According to DFT-PBEsol, monoclinic magnesium cadmium mercury selenide Mg₂CdHgSe₄ [Cm] has an atomic volume of 27.3 Å3/atom. At the HSE06+D3(BJ) level, monoclinic NiNb₂S₄Se₂ [C2/m] shows a calculated bandgap of 0.00 eV. According to DFT-PBEsol, a (100) surface slab of Hf-Pt-Cu compound HfPt₂Cu (~8 Å thick ({110} of the parent tetragonal lattice), outermost Cu replaced by Ag) has a DOS within ~0.2 eV of EF of 0.776 states/eV per atom. At the DFT-r2SCAN level, the S(Br) defect in cubic francium lanthanum silver bromide Fr₂LaAgBr₆ [Fm-3m] (1 in every 18 substituted) shows a net μ_spin per cell of 1 μ_B and a largest local magnetic moment (spin contribution) of 0.314 μ_B. According to PET-OMat-S (machine-learned potential), the Ag(Au) defect in monoclinic Ca-Mg-Au compound CaMg₂Au₂ [P2/m] (1 in every 12 substituted) has a substitution energy of 0.89 eV. At the DFT-PBEsol level, the Mn(Co) defect (next to 6 Co, 2 Ni and 4 Ru) in orthorhombic Ru-Co-Ni compound RuCo₂Ni [Pmm2] (1 in every 16 substituted) (remark: doubtful) shows a substitution energy of -0.07 eV. According to DFT (LDA), a (110) surface slab of cesium rubidium scandium fluoride Cs₂RbScF₆ (thickness ≈ 13 Å, indices referred to the ordered cell, Br substituted for the outermost F) has an IP of 5.09 eV. According to DFT-PBEsol, α-WO₃ [P4/nmm] (remark: doubtful) has a CBM effective mass of 0.24 mₑ. Experimentally, WO3 (P21/c) has an electron mass of 0.9 m_e (298 K, approximate value). According to DFT-r2SCAN, the (10-10) surface of YTaN2 [R-3m] (4.6 Å film) has a DOS within ~0.2 eV of EF of 0.224 states/eV per atom. At the r²SCAN+SOC level, the (001) facet of monoclinic lanthanum rhodium germanide LaRhGe [C2/m] (10.4 Å thick film) shows a DOS within ~0.2 eV of EF of 0.524 states/eV per atom. At the DFT-r2SCAN level, tetragonal Fe-Ir-Al compound FeIr₄Al₃ [P4/mmm] shows a DOS within ~0.4 eV of EF of 0.476 states/eV per atom, a spin polarisation in the vicinity of the Fermi level of -42.05 % and a largest local magnetic moment (spin contribution) of 3.446 μ_B. At the r²SCAN+D3(BJ) level, the Zn(Mg)⁰ defect in tetragonal magnesium cadmium zinc oxide MgCdZn₂O₄ [P-42m] (32-atom simulation cell, with respect to the elemental phases) shows an E_f of 2.52 eV. According to DFT-r2SCAN, the C(N) defect in triclinic In₅AlNP₅ [P1] (1 in every 4 substituted) has a lattice constant a of 3.998 angstrom, a unit-cell edge length b of 6.960 angstrom, a c lattice constant of 10.69 angstrom, an average distance from the dopant site to its 4 nearest neighbors of 2.235 angstrom and a change in cell volume per atom of 0.122 %. At the DFT-HSE06 level, the (11-20) facet of trigonal SrAlSiH [P3m1] (16.8 Å thick film) shows a calculated min. direct gap of 1.516 eV. According to GAM, the Te(Se) defect (site 3 of 3) in hexagonal NbMo₃S₂Se₆ [P-6m2] (1 in every 18 substituted) (remark: doubtful: it includes the strain energy of another functional's geometry) has a substitution energy of 0.54 eV. According to DFT-PBEsol, the In(Sn) defect (6-fold site) in hexagonal Y-V-Sn compound YV₆Sn₆ [P6/mmm] (dopant: In, 5.56%) has a DOS within ~0.4 eV of EF of 0.653 states/eV per atom. At the SOGGA level, hexagonal silver indium antimonide Ag₆InSb [P-6m2] shows a DOS within ~0.4 eV of EF of 0.287 states/eV per atom. At the DFT-PBEsol level, monoclinic Ni-Ag-Cu compound NiAg₂Cu₄ [Cm] shows a ΔEf of 0.12 eV per atom. At the PBEsol+SOC level, a (001) film of Pt6Ni2Al (about 8 Å thick (on the ordered crystal's own axes), with Pd for the outermost Pt) shows a DOS within ~0.2 eV of EF of 1.295 states/eV per atom, a largest local magnetic moment (spin contribution) of 0.251 μ_B and a maximum absolute site-resolved orbital moment m_orb of 0.019 μ_B. At the v2-sregTM level, tetragonal Nb-Pt-Al compound Nb₂Pt₉Al [P4/mmm] shows a DOS within ~0.4 eV of EF of 0.745 states/eV per atom. According to MEAM (force field), the (11-20) facet of rhombohedral Co-Pt compound CoPt₃ [R-3m] (4.1 Å thick film) has a surface energy σ of 2.10 J/m2. At the r²SCAN+rVV10 level, tetragonal Fe-Co-Ni compound Fe₂Co₃Ni₃ [P-4m2] shows a DOS within ~0.4 eV of EF of 0.651 states/eV per atom, a spin polarisation in the vicinity of the Fermi level of -59.85 % and a largest local magnetic moment (spin contribution) of 2.997 μ_B. At the DFT (LDA) level, Ca2NiCu [R3m] shows a DOS within ~0.2 eV of EF of 0.690 states/eV per atom. According to PET-OMat-S (machine-learned potential), Zn3SiGe2C3S3 [P31m] has an atomic volume of 15.1 Å3/atom. According to MS-B86bl, rhombohedral hafnium niobium nitride Hf₅NbN₆ [R32] has a DOS within ~0.4 eV of EF of 0.275 states/eV per atom. At the r²SCAN+rVV10 level, the (11-20) surface of SrVZnF6 [P312] (8.1 Å film) shows an IP of 3.84 eV. According to DFT-r2SCAN, the V(Ge)⁰ defect in hexagonal YIr₆Ge₃Si [P-6m2] (calculated in a cell of 33 atoms) has a DOS within ~0.4 eV of EF of 0.419 states/eV per atom. At the DFT-r2SCAN level, the (110) facet of orthorhombic scandium indium zinc selenide ScInZnSe₃ [Cmcm] (11.2 Å thick film) shows an electron affinity of 3.58 eV. According to TPSS, CsRbMg2P2 [P4mm] has a calculated bandgap of 1.74 eV. At the DFT-PBEsol level, the (100) facet of orthorhombic lithium tin oxide Li₂SnO₃ [Cmc2₁] (15.1 Å thick film) shows a calculated min. direct gap of 2.240 eV. At the DFT-PBEsol level, tetragonal Zr-Ti-Sn compound ZrTiSn [P4/nmm] shows a lowest optical phonon frequency at Γ (imaginary shown as negative) of 83.79 cm^-1. At the rVV10 level, S substituting for Te in Sb2Se2Te [R-3m] (1 in 7) shows a substitution energy of -0.33 eV.